{"compound": "reduced-density amorphous InGaZnO4 (ρ = 5.53 g cm⁻³)", "system": "In atom (bonded to 6 O; to 5 O without the defect; 3.20 Å from the defect) at interstitial H (charge -1; as a hydroxyl; nearest metals Ga at 2.3 Å, Ga at 2.4 Å, Ga at 3.0 Å, Ga at 3.0 Å and Ga at 3.1 Å)", "method": "r2SCAN", "remark": "such values missed their lab check, which had only other elements; a learned potential made the glass; metals trap two of the electrons, and in HSE06 such forms are almost never as stable as charge +1; includes a lasting rearrangement of the glass", "¹¹⁵In quadrupole coupling C_Q (eQV_zz/h) [MHz]": 175, "EFG asymmetry parameter η": 0.58}
{"compound": "non-crystalline In–Ga–Zn oxide with [In]:[Ga]:[Zn] = 3:1:2", "system": "In atom (bonded to 5 O and 1 H; to 6 O without the defect; 2.31 Å from the defect) at an O vacancy holding one H (charge +1; as H on metal; the missing O was bonded to 4 In; nearest metals In at 2.1 Å, In at 2.3 Å, In at 2.3 Å, In at 2.5 Å and Ga at 3.5 Å)", "method": "r2SCAN", "remark": "such values missed their lab check, which had only other elements; a learned potential made the glass", "¹¹⁵In quadrupole coupling C_Q (eQV_zz/h) [MHz]": -168, "EFG asymmetry parameter η": 0.71}
{"compound": "non-crystalline In–Ga–Zn oxide with [In]:[Ga]:[Zn] = 2:3:1", "system": "In atom (bonded to 5 O; to 6 O without the defect; 2.26 Å from the defect) at an O vacancy (charge 0; the missing O was bonded to 1 In and 2 Ga; nearest metals Ga at 1.5 Å, Ga at 1.5 Å, In at 2.3 Å, Ga at 2.7 Å and Ga at 3.5 Å)", "method": "HSE06 on r2SCAN geometries", "remark": "such values missed their lab check, which had only other elements; a learned potential made the glass", "¹¹⁵In quadrupole coupling C_Q (eQV_zz/h) [MHz]": 373}
{"compound": "amorphous In-Ga-Zn oxide (In:Ga:Zn = 4:1:1)", "system": "In atom (bonded to 6 O; 3.54 Å from the defect) at interstitial H (charge +1; as a hydroxyl; nearest metals Zn at 2.4 Å, In at 2.5 Å, In at 2.6 Å, In at 2.7 Å and In at 2.7 Å)", "method": "HSE06 on r2SCAN geometries", "remark": "such values missed their lab check, which had only other elements; a learned potential made the glass; the sign means little, as η is near 1", "¹¹⁵In quadrupole coupling C_Q (eQV_zz/h) [MHz]": -83}